DFT results

PBEsol gives Lu4SO7 in Cm a total (electronic + ionic) dielectric constant of 14.4. PBEsol predicts that NbVO5 in P4/nmm has a total (electronic + ionic) dielectric constant of 24.2. PBEsol gives SrCaRuH6 in F-43m a total (electronic + ionic) dielectric constant of 11.7. PBEsol gives Mg2ZnHgSe4 in Cm (remark: doubtful) a total (electronic + ionic) dielectric constant of 10.9. PBEsol gives RbNaSe in P4/nmm a total (electronic + ionic) dielectric constant of 8.6. PBEsol predicts that Lu8O8H7F in R3m has a total (electronic + ionic) dielectric constant of 14.7. PBEsol gives Ga2Al3As3Sb2 in I-4m2 (remark: doubtful) a total (electronic + ionic) dielectric constant of 14.9. PBEsol predicts that Sr3CaSe4 in Pm-3m has a total (electronic + ionic) dielectric constant of 12.8. PBEsol predicts that K3RbLi4Te4 in I4mm has a total (electronic + ionic) dielectric constant of 8.6. PBEsol gives Rb2TeCl6 in I4/m a total (electronic + ionic) dielectric constant of 8.7. PBEsol gives Al5GaSi6P6 in Cm a total (electronic + ionic) dielectric constant of 12.0. PBEsol gives Cs2NH5 in Cm a total (electronic + ionic) dielectric constant of 6.8. PBEsol gives AgBC4PN3 in R3m a total (electronic + ionic) dielectric constant of 3.3. PBEsol gives Sn5GeSi6N16 in P1 a total (electronic + ionic) dielectric constant of 11.8. r²SCAN gives Ti2N2S in Cmc21 a total (electronic + ionic) dielectric constant of 14.0. PBEsol predicts that BaSrTiSnO6 in F-43m has a total (electronic + ionic) dielectric constant of 41.3.